DFT results

Calculations on a sheet of HfS2 with r²SCAN+rVV10 yield an ionization potential (IP) of 6.74 eV.
Calculations on a neutral Ir vacancy in Mo6IrPt (space group Pm-3) (32-atom cell) with DFT-PBEsol yield an average outward movement of the atoms coordinating the defect site of -0.064 Å and a maximum atomic displacement in the host lattice of 0.064 Å.
With PBE+D3(BJ), we obtain for NiAs-type SnCu(10$\bar{1}$0) surface (slab thickness = 14.1 Å) a density of states N(E) averaged over approximately E$_{F}$ ± 0.2 eV of 0.415 states/eV per atom.
With PBE+D4, we obtain for a neutral Zn vacancy (next to 3 S and 1 Se) in Zn2SSe (space group R3m) (28-atom cell) (remark: doubtful) a total spin magnetic moment of the cell of 0.000 μ_B.